DFT results

## amorphous mixed oxide of indium, gallium and zinc in the atomic proportions 1:3:2, Ga atom (bonded to 4 O at 1.82 to 1.85 Å), defect-free, quenched sample 5
r2SCAN with semicore states results
remark: such values missed their lab check; a learned potential made the glass
gallium-71 quadrupolar coupling C_Q: -7.2 MHz

## low-density a-InGaZnO<sub>4</sub> (ρ = 5.53 g/cm³), Ga atom (bonded to 4 O at 1.84 to 1.86 Å), defect-free, quenched sample 6
r2SCAN results
remark: such values missed their lab check; a learned potential made the glass
gallium-71 quadrupolar coupling C_Q: -17.3 MHz
EFG asymmetry parameter η: 0.32